Simulation summary

Formula & Space group & Case & Functional & Remark & Result \\
\hline
CuAu-type NaBi & - & neutral Bi_i defect, 32-atom cell & PBEsol & - & average DOS within approximately ±0.4 eV of the Fermi level 0.386 states/eV per atom \\
ordered Sb2Se1.5Te1.5 (010) & C2/m & 4.1 Å film & r2SCAN & doubtful: it includes the strain energy of another functional's geometry & surface formation energy 0.11 J m⁻² \\
TiSnS4 & Imma & (110) surface, 10.2 Å film & r2SCAN & - & computed lowest direct band-gap energy E_dir 1.097 eV \\
Sn2SiGeO8 & P1 & - & PBEsol & - & average bond length from Ge to its 4 closest atoms 1.748 angstrom \\